DFT results

Q: What does r2SCAN ΔSCF on r2SCAN+rVV10 geometries give for an N atom (in C6H20HfLaN3O2; bonded to 2 C and Hf; one of 2 alike) of the adsorbed product of the step La-O-H* + Hf(NMe2)4 → La-O-Hf(NMe2)3* + HNMe2 (earlier: LaCp3 binds at O-H and loses Cp as CpH, then H2O replaces the grafted group's Cp with OH, releasing CpH (twice)) on α-cristobalite SiO₂(101) with 4.9 Q³ silanols/nm² (coverage 0.61 per nm²) (remark: not checked against measurements; the product may have lower forms; less sure, as electrons probably drifted into a level that the hole pulls down)?
A: The N 1s core-electron binding energy shift (ΔCEBE) relative to N coordinated by 2 C and one Hf in the free TDMAH molecule is 0.25 eV and the final-state relaxation part of the N 1s chemical shift relative to N bonded to 2 C and one Hf in an isolated Hf(NMe2)4 molecule is -0.53 eV.

Task: estimate the PBEsol ΔSCF on r2SCAN+rVV10 geometries result for an N atom (bonded to 2 C and Si, and to In of the surface) of intact adsorbed SiH3(NiPr2) on bare amorphous InGaZnO₄ substrate (coverage 0.86 per nm²) (remark: not checked against measurements; one small patch, and a learned potential made the glass; partly dissociated, with a bond stretched by over 18%; at best metastable, as a reacted form is lower; a bond of the surface opens).
Answer: N 1s binding energy shift relative to N bonded to 2 C and Si in gas-phase SiH₃(NiPr₂) 0.94 eV

Q: What does HSE06 ΔSCF on r2SCAN geometries give for B on Al's site next to Si on Al's site in wurtzite AlN (P63mc) (charge +1, atom: N with 1 Si at 1.72 Å and 2 Al at 1.88 to 1.89 Å, 1.7 Å from the defect) (remark: such values missed their lab check)?
A: The N 1s core-electron binding energy shift (ΔCEBE) relative to the pristine lattice is 0.07 eV.

Q: What does r2SCAN ΔSCF on r2SCAN+rVV10 geometries give for an N atom (in C3H3N2; bonded to H and 2 C) of reacted imidazole (split into C3H3N2 (on Mo) and H (on Mo)) on Mo(110) surface with a 1/2 ML (2×1) oxygen overlayer in threefold sites (coverage 0.89 per nm²) (remark: not checked against measurements; other products may be lower)?
A: The core-level N 1s binding-energy shift (relative to N bonded to H and 2 C in gaseous imidazole, after adding the adsorbate-free surface's work function) is -1.49 eV, the initial-state part of the N 1s shift (relative to N bonded to H and 2 C in gaseous imidazole, after adding the adsorbate-free surface's work function) is 1.20 eV and the final-state (screening) part of the N 1s shift (relative to N bonded to H and 2 C in gaseous imidazole, after adding the adsorbate-free surface's work function) is -2.69 eV.

Task: estimate the r2SCAN ΔSCF on r2SCAN+rVV10 geometries result for an N atom (in Cl2H2NSi; bonded to 2 H and Si; donating an H bond to N) of the adsorbed product of the step N-SiCl3* + NH3 → N-SiCl2(NH2)* + HCl (earlier: SiCl4 binds at N-H and loses Cl as HCl) on β-Si₃N₄ (0001) facet functionalized with NH₂ at 6.0/nm² and NH at 6.0/nm² (coverage 0.67 per nm²) (remark: not checked against measurements; the product may have lower forms).
Answer: XPS chemical shift of N 1s vs. N bonded to 3 H in NH₃(g) -2.89 eV, N 1s CLS in the initial-state approximation, relative to N bonded to 3 H in an isolated NH₃ molecule -0.63 eV and screening contribution to the N 1s binding energy shift with respect to N bound to 3 H atoms in gaseous NH₃ -2.26 eV

Task: estimate the RPBE ΔSCF on r2SCAN+rVV10 geometries result for an N atom (in C8H24N4Ta; bonded to 2 C and Ta, and to Ru of the surface; one of 2 alike) of reacted Ta(NMe2)5 (split into C8H24N4Ta (on Al and Ru), C2H5N (on Al and Ru) and H (on Ru)) on bare RuAl(110) surface (coverage 1.00 per nm²) (remark: not checked against measurements; other products may be lower).
Answer: N 1s photoemission binding-energy shift ΔEb from N bonded to 2 C and Ta in gas-phase PDMAT (averaged over the molecule's inequivalent atoms of this type), corrected by adding the surface's pre-adsorption work function 0.32 eV

Q: What does PBEsol ΔSCF on r2SCAN+rVV10 geometries give for an N atom (in C10H28N5Ta; bonded to 2 C and Ta; N-C 1.45 to 1.46 Å, N-Ta 2.01 Å; one of 3 alike) of reacted Ta(NMe2)5 (split into C10H28N5Ta (on Ir and O) and 2 × H (on Ir)) on Ir(111) with a quarter monolayer of O adsorbed at fcc hollows in a (2×2) pattern (coverage 0.98 per nm²) (remark: not checked against measurements; other products may be lower)?
A: The N 1s photoemission binding-energy shift ΔEb from N bonded to 2 C and Ta in gas-phase PDMAT (averaged over the molecule's inequivalent atoms of this type), corrected by adding the surface's pre-adsorption work function is 0.65 eV.

Task: estimate the PBEsol ΔSCF on r2SCAN+rVV10 geometries result for an N atom (bonded to 2 C and Si) of intact adsorbed SiH(NMe2)3 on uncovered (111) face of CoSi₂ with a terminal silicon–cobalt–silicon trilayer (coverage 0.91 per nm²) (remark: not checked against measurements; at best metastable, as a reacted form is lower; the hole is probably overscreened in this small cell; a charge-transfer final state, so the main line may lie higher).
Answer: N 1s core-level shift relative to N bonded to 2 C and Si in gas-phase SiH(NMe2)3, with the work function of the adsorbate-free surface added 1.43 eV

Task: estimate the r2SCAN ΔSCF on r2SCAN+rVV10 geometries result for an N atom (in C8H24N4Ta; bonded to 2 C and Ta, and to Si of the surface) of reacted Ta(NMe2)5 (split into C6H18N3Ta (on Si) and 2 × C2H6N (on Si)) on p(2×2) asymmetric-dimer reconstruction of clean Si(100) (coverage 0.85 per nm²) (remark: not checked against measurements; other products may be lower).
Answer: core-level N 1s binding-energy shift (relative to N bonded to 2 C and Ta in gaseous Ta(NMe2)5, the mean over its unlike such atoms) 1.24 eV, initial-state part of the N 1s shift (relative to N bonded to 2 C and Ta in gaseous Ta(NMe2)5, the mean over its unlike such atoms) 2.78 eV and final-state (screening) part of the N 1s shift (relative to N bonded to 2 C and Ta in gaseous Ta(NMe2)5, the mean over its unlike such atoms) -1.54 eV

Task: estimate the HSE06 ΔSCF on r2SCAN+rVV10 geometries result for an N atom (bonded to 2 C and Hf, and to Hf of the surface) of intact adsorbed HfCp(NMe2)3 on hydroxylated monoclinic HfO₂(1̄11) surface (2.3 terminal OH/nm², 2.3 bridging OH/nm²) (coverage 0.76 per nm²) (remark: not checked against measurements).
Answer: BE(N 1s) − BE(N 1s of N bound to 2 C and one Hf in gas-phase HfCp(NMe2)3) 0.92 eV

Q: What does PBEsol ΔSCF on r2SCAN+rVV10 geometries give for an N atom (in C9H24HfN3; bonded to 2 C and Hf, and to Zr of the surface; one of 2 alike) of the adsorbed product of the step Hf(NEtMe)4 → Hf(NEtMe)3* + NEtMe* on clean (1̄11)-oriented monoclinic ZrO₂ surface (coverage 0.75 per nm²) (remark: not checked against measurements; the product may have lower forms)?
A: The ΔBE(N 1s) relative to N bonded to 2 C and 1 Hf in Hf(NEtMe)4(g) is 0.16 eV.

Q: What does HSE06 ΔSCF on r2SCAN+rVV10 geometries give for an N atom (bonded to H, C and Si, and to Al of the surface; one of 2 alike) of intact adsorbed SiH2(NHtBu)2 on bare α-Al2O3(0001) (coverage 0.73 per nm²) (remark: not checked against measurements; partly dissociated, with a bond stretched by over 18%; a bond of the surface opens)?
A: The core-level N 1s binding-energy shift (relative to N bonded to H, C and Si in gaseous SiH2(NHtBu)2) is -0.06 eV.

Q: What does PBEsol ΔSCF on HSE06 geometries give for an N atom (bonded to 3 Si at 1.74 to 1.82 Å; 1.8 Å from the defect's centre; 1.8 Å into the amorphous Si3N4 from the interface at the N face (000-1) of Al0.25Ga0.75N) at a Si dangling bond (backed by three N) (charge 0; spin moment 1 μB; 1.0 Å into the amorphous Si3N4 from the interface at the N face (000-1) of Al0.25Ga0.75N) in a stack of Si₃N₄/Al₀.₂₅Ga₀.₇₅N stack with interfaces on the polar Al₀.₂₅Ga₀.₇₅N faces (remark: atoms' shifts narrowly missed their lab check; one small model of the interface; the mean of any spin-split line; includes this model's interface dipole)?
A: The N 1s XPS chemical shift relative to the average binding energy inside defect-free Al₀.₂₅Ga₀.₇₅N is 0.38 eV.

Q: What does HSE06 ΔSCF give for an N atom (bonded to 1 H at 1.00 Å, 1 Al at 1.91 Å and 2 Ga at 1.97 Å; bonded to the added H; 6.4 Å into the Al0.25Ga0.75N from the interface at the Ga face (0001) of GaN) at interstitial H (charge +1; 5.4 Å into the Al0.25Ga0.75N from the interface at the Ga face (0001) of GaN) in a stack of pseudomorphic Al0.25Ga0.75N on GaN(0001) (remark: atoms' shifts narrowly missed their lab check; one small model of the interface; the alloy is an ordered stand-in)?
A: The N 1s BE shift vs. the same atom without the defect is 1.31 eV.

Task: estimate the PBEsol ΔSCF on r2SCAN geometries result for As_Ga in α-GaN (charge 0, atom: N with 1 As at 1.93 Å and 3 Ga at 1.96 to 2.00 Å, 1.9 Å from the defect) (remark: such values missed their lab check).
Answer: N 1s core-electron binding energy shift (ΔCEBE) relative to the pristine lattice 0.39 eV

Q: What does r2SCAN ΔSCF give for the (F_O–V_O) defect complex in Si₂N₂O (Cmc2₁, orthorhombic) (charge +1, atom: N with 3 Si at 1.68 to 1.75 Å, 2.7 Å from the defect) (remark: such values missed their lab check)?
A: The N 1s core-electron binding energy shift (ΔCEBE) relative to the pristine lattice is 1.00 eV, the N 1s initial-state CLS vs. defect-free bulk is 1.02 eV and the final-state contribution to the N 1s core-level shift relative to the perfect crystal is -0.02 eV.

Q: What does HSE06 ΔSCF give for an N atom (bonded to 1 Si at 1.80 Å and 3 Ga at 1.95 to 1.99 Å; 0.7 Å into the GaN from the interface) in a stack of Si₃N₄ layer on the (11̄00) surface of GaN (remark: atoms' shifts narrowly missed their lab check; one small model of the interface)?
A: The ΔBE(N 1s) vs. the GaN interior mean is 0.41 eV.

Q: What does PBEsol ΔSCF on r2SCAN geometries give for N on O's site next to N on O's site in rutile GeO2 (P42/mnm) (charge +2, atom: N with 1 N at 1.24 Å and 2 Ge at 1.87 to 2.12 Å, part of the defect) (remark: such values missed their lab check; less sure, as charge may have moved towards the hole)?
A: The N 1s BE shift referenced to the nitrogen-on-oxygen defect with charge -1 is 4.24 eV.

Q: What does r2SCAN ΔSCF on r2SCAN+rVV10 geometries give for an N atom (in C3H8N; bonded to 2 C, and to 2 Zn of the surface) of the adsorbed product of the step Hf(NEtMe)4 → Hf(NEtMe)3* + NEtMe* on adsorbate-free wurtzite-type ZnO(101̄0) (coverage 0.75 per nm²) (remark: not checked against measurements; the product may have lower forms)?
A: The ΔBE(N 1s) relative to N bonded to 2 C and 1 Hf in Hf(NEtMe)4(g) is 0.10 eV, the initial-state term ΔE_init of the N 1s binding-energy shift from N with 2 C and one Hf as nearest neighbours in Hf(NEtMe)4 vapour is 1.37 eV and the N 1s BE shift due to core-hole screening, relative to N coordinated by 2 C and Hf in gas-phase TEMAH is -1.27 eV.

Q: What does RPBE ΔSCF on r2SCAN+rVV10 geometries give for an N atom (bonded to C and N, and to Ru of the surface) of intact adsorbed 1,2,4-triazole on Ru(0001) with one fcc-bound H atom per top-layer Ru atom (coverage 0.99 per nm²) (remark: not checked against measurements)?
A: The core-level N 1s binding-energy shift (relative to N bonded to C and N in gaseous triazole, after adding the adsorbate-free surface's work function) is -1.02 eV.

Q: What does r2SCAN ΔSCF give for N on B's site in BN (F-43m) (charge 0, atom: N with 3 B at 1.46 Å, 2.3 Å from the defect) (remark: such values missed their lab check)?
A: The N 1s core-electron binding energy shift (ΔCEBE) relative to the pristine lattice is -2.66 eV, the N 1s initial-state CLS vs. defect-free bulk is -2.81 eV and the final-state contribution to the N 1s core-level shift relative to the perfect crystal is 0.15 eV.